Calculated properties

optB88-vdW//rev-vdW-DF2 run on Ru(acac)2(CO) adsorbed on Ru(10-15), acac: acetylacetonate (remark: the same calculation in rev-vdW-DF2 missed its lab check) finished: energy of formation from Ru(s), CH4(g), H2O(g) and H2(g) = 7.49 eV